Calculated properties

[DFT-PBE] AuCdSn2 (P-6m2), +2.4% [11-20] uniaxial strain: lattice constant c = 11.47 Å, density = 8.748 g/cm³, mean distance to the nearest neighbour = 2.887 Å, shortest distance from Sn to its first shell of neighbours = 2.873 Å, longest distance from Sn to its first shell of neighbours = 3.140 Å, mean transverse strain = -0.977 %
[DFT-PBE] BiVN2F2 (Cmmm), applied [001]–[100] shear of +6.75%: density of states within about 0.2 eV of the Fermi level = 0.319 states/eV per atom, spin polarisation near the Fermi level = 11.23 %, largest spin moment on one atom = 1.116 μB, energy relative to the unstrained cell = 13.51 meV/atom, shear stress = 4.549 GPa
[DFT-PBE] TiP (P6_3/mmc) (remark: doubtful: it includes the strain energy of another functional's geometry): formation energy = -1.2 eV per atom [measured: formation enthalpy -283 kJ/mol (hexagonal, 298 K)]
[DFT-PBE] Ni6GaBi (Pmm2): formation energy = 0.0 eV per atom